Q: What does B2GP-PLYP-D3(BJ)//ωB97X-D3(BJ) give for ion-pair production in the gas phase (e + OsOCl3 → OsOCl2⁺ + Cl⁻ + e) (remark: not checked against measurements)?
A: The thermochemical threshold energy at 0 K is 8.13 eV.